Na3InS3 [C2/c] (element: Na, temperature: 600, vacancies: 2) was studied in PET-MAD, by classical dynamics, where its log10 of the Na tracer diffusion coefficient (or its upper bound) at 600 K with 2% Na vacancies, from MD with a universal interatomic potential equals -5.90 cm²/s, its log₁₀ Na-ion conductivity (or upper bound) at 600 K with 2% Na vacancies from MD with a universal interatomic potential equals -1.25 S/cm and its activation energy of sodium self-diffusion with 2% vacancies on the sodium sublattice from molecular dynamics with a universal machine-learning interatomic potential equals 0.35 eV.
antifluorite Na2O (element: Na, temperature: 600, vacancies: 2) was studied in PET-MAD, by classical dynamics, where its log10 of the Na tracer diffusion coefficient (or its upper bound) at 600 K with 2% Na vacancies, from MD with a universal interatomic potential equals -6.50 cm²/s, its log₁₀ Na-ion conductivity (or upper bound) at 600 K with 2% Na vacancies from MD with a universal interatomic potential equals -1.20 S/cm and its activation energy of sodium self-diffusion with 2% vacancies on the sodium sublattice from molecular dynamics with a universal machine-learning interatomic potential equals 0.28 eV.